Task: estimate the r2SCAN+rVV10 result for a surface W atom (bonded to 10 W, and to C of the adsorbate; level with the adsorbate-free surface's top heavy atom; one of 2 alike) beside the adsorbed product of the step AlMe2* → AlMe* + Me* (earlier: AlMe3 monomer dissociates at its bond to Me) on bare W(110) (coverage 0.88 per nm²) (remark: the product may have lower forms).
Answer: shortest bond length W-W 2.68 Å, longest bond length W-W 3.17 Å and bond length W-C (to the adsorbate) 2.27 Å